When a V_Si center in hexagonal diamond Si is calculated with DD-RSH-CAM (remark: In silicon so small a cell misses the pairing of the vacancy's bonds, so +1 comes out stable, which it isn't, and in r2SCAN the levels were 0.4 eV off), the transition level above valence band (0/-1) is 0.42 eV, the transition level below conduction band (0/-1) is 0.49 eV, the transition level above valence band (-1/-2) is 0.70 eV and the transition level below conduction band (-1/-2) is 0.21 eV.